Al-site Si (Si_Al) (4-fold site) in Al4Ba (space group I4/mmm) (2.08% Si doping) was studied in vdW-DF-cx, where its density of states within about 0.4 eV of the Fermi energy equals 0.279 states/eV per atom.
Te-site Se (Se_Te) in Sn2S3Te (space group P3m1) (sublattice concentration 1/4) was studied in PBE+D3(BJ), where its density of states within about 0.4 eV of the Fermi energy equals 0.209 states/eV per atom.
Within r2SCAN+rVV10, Sn2CuAuNi4 (space group R-3m) is found to have a density of states within about 0.4 eV of the Fermi energy of 0.519 states/eV per atom.
CrVB4 (space group Immm) was studied in DFT (PBEsol), where its density of states within about 0.4 eV of the Fermi energy equals 0.487 states/eV per atom, its directionally averaged bare plasma frequency equals 4.548 eV, its direction-averaged ρλ equals 10.12 10⁻¹⁶ Ω m² and its alloy formation enthalpy from the P6/mmm parent compounds VB2 and CrB2 equals -6.013 meV per atom.
Cl substituting for S (5-fold site) in LiScTaS4 (space group P2/m) (25% Cl) was studied in rev-vdW-DF2, where its density of states within about 0.4 eV of the Fermi energy equals 0.386 states/eV per atom.
Ta-site vanadium in WTaSSe3 (space group P3m1) (sublattice concentration 1/4) was studied in PBE+D3(BJ), where its density of states within about 0.4 eV of the Fermi energy equals 0.350 states/eV per atom, its spin polarization near the Fermi level equals -7.08 %, its net spin magnetisation per cell equals 1.708 Bohr magnetons and its maximum atom-resolved spin moment equals 0.903 Bohr magnetons.
Within DFT (PBE), Mn substituting for Ir in IrGa3 (space group P42/mnm) (25% Mn) is found to have a density of states within about 0.4 eV of the Fermi energy of 0.313 states/eV per atom.
Within r2SCAN meta-GGA, Nb3W3C5 (space group Cm) is found to have a density of states within about 0.4 eV of the Fermi energy of 0.380 states/eV per atom.
Within DFT (PBE), Al-site In (In_Al) (site 2 of 2) in Al4CaSrSi4 (space group P2/m) (12.5% In doping) is found to have a density of states within about 0.4 eV of the Fermi energy of 0.137 states/eV per atom.
Nb-site W (W_Nb) in NbTaC2 (space group P-6m2) (sublattice concentration 1/9) was studied in r2SCAN+SOC, where its density of states within about 0.4 eV of the Fermi energy equals 0.660 states/eV per atom.
Within LAK, B32 CdLi is found to have a density of states within about 0.4 eV of the Fermi energy of 0.326 states/eV per atom.
Within DFT (PBE), RuLaSi (space group P4/nmm) is found to have a density of states within about 0.4 eV of the Fermi energy of 0.697 states/eV per atom.
Within r2SCAN meta-GGA, Mo8Ta2Ge3Si3 (space group C2) is found to have a density of states within about 0.4 eV of the Fermi energy of 0.616 states/eV per atom.
Within DFT (PBE), Nb-site Ta (Ta_Nb) in 3R-Nb2CS2 (7.14% Ta doping) is found to have a density of states within about 0.4 eV of the Fermi energy of 0.283 states/eV per atom.
Within DFT (PBE), V4GeS8 (space group I-4m2) is found to have a density of states within about 0.4 eV of the Fermi energy of 0.466 states/eV per atom, a spin polarization near the Fermi level of -22.53 % and a maximum atom-resolved spin moment of 0.968 Bohr magnetons. In the lab, V4GeS8 (F-43m) shows an ordered moment of 0.5 μB (for V, neutron diffraction).
Mg-site Li (Li_Mg) in cubic antiperovskite MgCNi3 (12.5% Li doping) was studied in rVV10 (remark: doubtful), where its density of states within about 0.4 eV of the Fermi energy equals 0.662 states/eV per atom.